Calculated properties

amorphous Ta0.79La0.14Al0.07O2.29
functional: r²SCAN+rVV10
remark: a learned potential made the glass
specific heat capacity in the harmonic approximation at 500 K: 0.360 J/(g K)
specific heat capacity in the harmonic approximation at 600 K: 0.373 J/(g K)

amorphous C-H (49 at.% H, balance C, density 2.168 g/cm³)
functional: r²SCAN+rVV10
remark: a learned potential made the glass; the glass is under strong stress
specific heat capacity in the harmonic approximation at 500 K: 1.71 J/(g K)
specific heat capacity in the harmonic approximation at 600 K: 2.01 J/(g K)

amorphous Zr0.58La0.42O1.79
functional: r²SCAN+rVV10
remark: a learned potential made the glass
specific heat capacity in the harmonic approximation at 100 K: 0.175 J/(g K)
specific heat capacity in the harmonic approximation at 150 K: 0.261 J/(g K)
specific heat capacity in the harmonic approximation at 200 K: 0.323 J/(g K)
specific heat capacity in the harmonic approximation at 250 K: 0.367 J/(g K)
specific heat capacity in the harmonic approximation at room temperature: 0.397 J/(g K)
specific heat capacity in the harmonic approximation at 400 K: 0.434 J/(g K)

amorphous Bi0.5Zr0.5O1.75
functional: r²SCAN+rVV10
remark: a learned potential made the glass; the cells have voids
specific heat capacity in the harmonic approximation at 500 K: 0.353 J/(g K)
specific heat capacity in the harmonic approximation at 600 K: 0.362 J/(g K)

amorphous Hf0.54La0.24Al0.11Ti0.11O1.825
functional: r²SCAN+rVV10
remark: a learned potential made the glass
specific heat capacity in the harmonic approximation at 500 K: 0.377 J/(g K)
specific heat capacity in the harmonic approximation at 600 K: 0.389 J/(g K)

amorphous Ta51Si26Ti23 oxide
functional: r²SCAN+rVV10
remark: a learned potential made the glass
specific heat capacity in the harmonic approximation at 500 K: 0.471 J/(g K)
specific heat capacity in the harmonic approximation at 600 K: 0.492 J/(g K)

amorphous Ti85Ba10Zr5 oxide
functional: r²SCAN+rVV10
remark: a learned potential made the glass
specific heat capacity in the harmonic approximation at 500 K: 0.714 J/(g K)
specific heat capacity in the harmonic approximation at 600 K: 0.740 J/(g K)

amorphous In0.16P0.12Te0.72
functional: r²SCAN+rVV10
remark: a learned potential made the glass
specific heat capacity in the harmonic approximation at 100 K: 0.173 J/(g K)
specific heat capacity in the harmonic approximation at 150 K: 0.193 J/(g K)
specific heat capacity in the harmonic approximation at 200 K: 0.203 J/(g K)
specific heat capacity in the harmonic approximation at 250 K: 0.208 J/(g K)
specific heat capacity in the harmonic approximation at room temperature: 0.211 J/(g K)
specific heat capacity in the harmonic approximation at 400 K: 0.214 J/(g K)

amorphous W0.67N0.33
functional: r2SCAN
remark: a learned potential made the glass
specific heat capacity in the harmonic approximation at 500 K: 0.181 J/(g K)
specific heat capacity in the harmonic approximation at 600 K: 0.185 J/(g K)

amorphous Ta0.62Nb0.24La0.14O2.36
functional: r²SCAN+rVV10
remark: a learned potential made the glass
specific heat capacity in the harmonic approximation at 500 K: 0.386 J/(g K)
specific heat capacity in the harmonic approximation at 600 K: 0.400 J/(g K)

Fe0.75W0.1B0.15 glass
functional: r2SCAN
remark: a learned potential made the glass
specific heat capacity in the harmonic approximation at 500 K: 0.380 J/(g K)
specific heat capacity in the harmonic approximation at 600 K: 0.385 J/(g K)

amorphous Si87Al13 oxide
functional: r²SCAN+rVV10
remark: a learned potential made the glass; the cells have voids
specific heat capacity in the harmonic approximation at 100 K: 0.258 J/(g K)
specific heat capacity in the harmonic approximation at 150 K: 0.411 J/(g K)
specific heat capacity in the harmonic approximation at 200 K: 0.540 J/(g K)
specific heat capacity in the harmonic approximation at 250 K: 0.648 J/(g K)
specific heat capacity in the harmonic approximation at room temperature: 0.740 J/(g K)
specific heat capacity in the harmonic approximation at 400 K: 0.879 J/(g K)

amorphous Ti0.62Nb0.24Lu0.14O2.05
functional: r²SCAN+rVV10
remark: a learned potential made the glass
specific heat capacity in the harmonic approximation at 500 K: 0.612 J/(g K)
specific heat capacity in the harmonic approximation at 600 K: 0.634 J/(g K)

amorphous InGaOx (In:Ga = 78:22)
functional: r²SCAN+rVV10
remark: a learned potential made the glass
specific heat capacity in the harmonic approximation at 100 K: 0.171 J/(g K)
specific heat capacity in the harmonic approximation at 150 K: 0.248 J/(g K)
specific heat capacity in the harmonic approximation at 200 K: 0.307 J/(g K)
specific heat capacity in the harmonic approximation at 250 K: 0.350 J/(g K)
specific heat capacity in the harmonic approximation at room temperature: 0.380 J/(g K)
specific heat capacity in the harmonic approximation at 400 K: 0.418 J/(g K)

amorphous Hf0.54Al0.23Sr0.23O1.655
functional: r²SCAN+rVV10
remark: a learned potential made the glass
specific heat capacity in the harmonic approximation at 100 K: 0.144 J/(g K)
specific heat capacity in the harmonic approximation at 150 K: 0.211 J/(g K)
specific heat capacity in the harmonic approximation at 200 K: 0.264 J/(g K)
specific heat capacity in the harmonic approximation at 250 K: 0.304 J/(g K)
specific heat capacity in the harmonic approximation at room temperature: 0.334 J/(g K)
specific heat capacity in the harmonic approximation at 400 K: 0.373 J/(g K)

amorphous B41Al40Si19 oxide
functional: r²SCAN+rVV10
remark: a learned potential made the glass
specific heat capacity in the harmonic approximation at 100 K: 0.277 J/(g K)
specific heat capacity in the harmonic approximation at 150 K: 0.441 J/(g K)
specific heat capacity in the harmonic approximation at 200 K: 0.585 J/(g K)
specific heat capacity in the harmonic approximation at 250 K: 0.708 J/(g K)
specific heat capacity in the harmonic approximation at room temperature: 0.811 J/(g K)
specific heat capacity in the harmonic approximation at 400 K: 0.969 J/(g K)

amorphous Ta0.58Ge0.3Zr0.12O2.29
functional: r²SCAN+rVV10
remark: a learned potential made the glass
specific heat capacity in the harmonic approximation at 100 K: 0.149 J/(g K)
specific heat capacity in the harmonic approximation at 150 K: 0.217 J/(g K)
specific heat capacity in the harmonic approximation at 200 K: 0.270 J/(g K)
specific heat capacity in the harmonic approximation at 250 K: 0.311 J/(g K)
specific heat capacity in the harmonic approximation at room temperature: 0.342 J/(g K)
specific heat capacity in the harmonic approximation at 400 K: 0.385 J/(g K)

amorphous Y0.63Sc0.21Zr0.09Hf0.07O1.58
functional: r²SCAN+rVV10
remark: a learned potential made the glass
specific heat capacity in the harmonic approximation at 100 K: 0.184 J/(g K)
specific heat capacity in the harmonic approximation at 150 K: 0.288 J/(g K)
specific heat capacity in the harmonic approximation at 200 K: 0.365 J/(g K)
specific heat capacity in the harmonic approximation at 250 K: 0.419 J/(g K)
specific heat capacity in the harmonic approximation at room temperature: 0.456 J/(g K)
specific heat capacity in the harmonic approximation at 400 K: 0.502 J/(g K)

Ni–W–B–P glass (40 at.% Ni, 30 at.% W, 20 at.% B and 10 at.% P)
functional: r2SCAN
remark: a learned potential made the glass
specific heat capacity in the harmonic approximation at 100 K: 0.141 J/(g K)
specific heat capacity in the harmonic approximation at 150 K: 0.189 J/(g K)
specific heat capacity in the harmonic approximation at 200 K: 0.220 J/(g K)
specific heat capacity in the harmonic approximation at 250 K: 0.240 J/(g K)
specific heat capacity in the harmonic approximation at room temperature: 0.254 J/(g K)
specific heat capacity in the harmonic approximation at 400 K: 0.270 J/(g K)

amorphous Al0.38B0.37Si0.25O1.625
functional: r²SCAN+rVV10
remark: a learned potential made the glass
specific heat capacity in the harmonic approximation at 100 K: 0.282 J/(g K)
specific heat capacity in the harmonic approximation at 150 K: 0.444 J/(g K)
specific heat capacity in the harmonic approximation at 200 K: 0.586 J/(g K)
specific heat capacity in the harmonic approximation at 250 K: 0.706 J/(g K)
specific heat capacity in the harmonic approximation at room temperature: 0.807 J/(g K)
specific heat capacity in the harmonic approximation at 400 K: 0.961 J/(g K)

Zr0.78P0.22 glass
functional: r2SCAN
remark: a learned potential made the glass
specific heat capacity in the harmonic approximation at 100 K: 0.198 J/(g K)
specific heat capacity in the harmonic approximation at 150 K: 0.250 J/(g K)
specific heat capacity in the harmonic approximation at 200 K: 0.276 J/(g K)
specific heat capacity in the harmonic approximation at 250 K: 0.290 J/(g K)
specific heat capacity in the harmonic approximation at room temperature: 0.299 J/(g K)
specific heat capacity in the harmonic approximation at 400 K: 0.308 J/(g K)

amorphous silicon boron oxynitride (B/(Si+B) = 0.09, N/(N+O) = 0.85)
functional: r²SCAN+rVV10
remark: a learned potential made the glass
specific heat capacity in the harmonic approximation at 100 K: 0.166 J/(g K)
specific heat capacity in the harmonic approximation at 150 K: 0.317 J/(g K)
specific heat capacity in the harmonic approximation at 200 K: 0.460 J/(g K)
specific heat capacity in the harmonic approximation at 250 K: 0.588 J/(g K)
specific heat capacity in the harmonic approximation at room temperature: 0.697 J/(g K)
specific heat capacity in the harmonic approximation at 400 K: 0.863 J/(g K)

amorphous aluminum silicon oxynitride (Si/(Al+Si) = 0.5, N/(N+O) = 0.06)
functional: r²SCAN+rVV10
remark: a learned potential made the glass
specific heat capacity in the harmonic approximation at 100 K: 0.241 J/(g K)
specific heat capacity in the harmonic approximation at 150 K: 0.403 J/(g K)
specific heat capacity in the harmonic approximation at 200 K: 0.543 J/(g K)
specific heat capacity in the harmonic approximation at 250 K: 0.660 J/(g K)
specific heat capacity in the harmonic approximation at room temperature: 0.757 J/(g K)
specific heat capacity in the harmonic approximation at 400 K: 0.898 J/(g K)

amorphous Si0.48Te0.23Se0.29
functional: r²SCAN+rVV10
remark: a learned potential made the glass
specific heat capacity in the harmonic approximation at 100 K: 0.204 J/(g K)
specific heat capacity in the harmonic approximation at 150 K: 0.259 J/(g K)
specific heat capacity in the harmonic approximation at 200 K: 0.296 J/(g K)
specific heat capacity in the harmonic approximation at 250 K: 0.319 J/(g K)
specific heat capacity in the harmonic approximation at room temperature: 0.335 J/(g K)
specific heat capacity in the harmonic approximation at 400 K: 0.352 J/(g K)

amorphous Ge–Si–Te (25 at.% Ge, 25 at.% Si and 50 at.% Te)
functional: r²SCAN+rVV10
remark: a learned potential made the glass
specific heat capacity in the harmonic approximation at 500 K: 0.273 J/(g K)
specific heat capacity in the harmonic approximation at 600 K: 0.275 J/(g K)

amorphous hafnium oxynitride (N/(N+O) = 0.43)
functional: r²SCAN+rVV10
remark: a learned potential made the glass
specific heat capacity in the harmonic approximation at 100 K: 0.109 J/(g K)
specific heat capacity in the harmonic approximation at 150 K: 0.156 J/(g K)
specific heat capacity in the harmonic approximation at 200 K: 0.195 J/(g K)
specific heat capacity in the harmonic approximation at 250 K: 0.224 J/(g K)
specific heat capacity in the harmonic approximation at room temperature: 0.245 J/(g K)
specific heat capacity in the harmonic approximation at 400 K: 0.273 J/(g K)

amorphous Ti0.74Nb0.2Bi0.06O2.07
functional: r²SCAN+rVV10
remark: a learned potential made the glass
specific heat capacity in the harmonic approximation at 500 K: 0.676 J/(g K)
specific heat capacity in the harmonic approximation at 600 K: 0.701 J/(g K)

amorphous Ge0.38Sb0.19S0.43
functional: r²SCAN+rVV10
remark: a learned potential made the glass
specific heat capacity in the harmonic approximation at 100 K: 0.236 J/(g K)
specific heat capacity in the harmonic approximation at 150 K: 0.295 J/(g K)
specific heat capacity in the harmonic approximation at 200 K: 0.328 J/(g K)
specific heat capacity in the harmonic approximation at 250 K: 0.346 J/(g K)
specific heat capacity in the harmonic approximation at room temperature: 0.357 J/(g K)
specific heat capacity in the harmonic approximation at 400 K: 0.369 J/(g K)

amorphous Hf0.53Zr0.47Ox
functional: r²SCAN+rVV10
remark: a learned potential made the glass
specific heat capacity in the harmonic approximation at 500 K: 0.395 J/(g K)
specific heat capacity in the harmonic approximation at 600 K: 0.408 J/(g K)

amorphous In0.67Ga0.17Al0.16O1.5
functional: r²SCAN+rVV10
remark: a learned potential made the glass
specific heat capacity in the harmonic approximation at 100 K: 0.173 J/(g K)
specific heat capacity in the harmonic approximation at 150 K: 0.257 J/(g K)
specific heat capacity in the harmonic approximation at 200 K: 0.322 J/(g K)
specific heat capacity in the harmonic approximation at 250 K: 0.370 J/(g K)
specific heat capacity in the harmonic approximation at room temperature: 0.406 J/(g K)
specific heat capacity in the harmonic approximation at 400 K: 0.451 J/(g K)

amorphous Zr0.41Ti0.25La0.23Sr0.11O1.775
functional: r²SCAN+rVV10
remark: a learned potential made the glass
specific heat capacity in the harmonic approximation at 500 K: 0.525 J/(g K)
specific heat capacity in the harmonic approximation at 600 K: 0.541 J/(g K)

amorphous B2O3–BaO–Al2O3 (71 mol% B2O3, 20 mol% BaO, 9 mol% Al2O3)
functional: r²SCAN+rVV10
remark: a learned potential made the glass
specific heat capacity in the harmonic approximation at 100 K: 0.282 J/(g K)
specific heat capacity in the harmonic approximation at 150 K: 0.396 J/(g K)
specific heat capacity in the harmonic approximation at 200 K: 0.498 J/(g K)
specific heat capacity in the harmonic approximation at 250 K: 0.590 J/(g K)
specific heat capacity in the harmonic approximation at room temperature: 0.671 J/(g K)
specific heat capacity in the harmonic approximation at 400 K: 0.803 J/(g K)